DFT results

Formula  System  Method  Remark  Result
O interstitial in amorphous In-Ga-Zn-O (In:Ga:Zn = 2:1:1)  at a site where it rests at charge 0 as a peroxide ion, with O bonded to Zn at 2.06 Å, In at 2.18 Å, In at 2.40 Å, and O bonded to In at 2.16 Å, In at 2.19 Å, Zn at 2.28 Å, Fermi level at the conduction band minimum, against ½O2  hybrid DFT (HSE06)  a learned potential made the glass; not checked against measurements, and a related check on crystals missed; one site in one model; a lower form exists  E_f (q = -2) -0.60 eV
single absorbed water molecule (intact H₂O or 2 OH) in bulk amorphous In-Zn oxide, In:Zn = 1:3  at a site beside a void where it rests at charge 0 as two hydroxyls, with O bonded to Zn at 2.00 Å, In at 2.14 Å, Zn at 2.15 Å, and O bonded to Zn at 1.94 Å, Zn at 2.02 Å, Zn at 2.10 Å, Fermi level at the conduction band minimum, against water vapour  DFT (r2SCAN)  a learned potential made the glass; not checked against measurements, and a related check on crystals missed; without dispersion; one site in one model  E_f (q = 0) -1.38 eV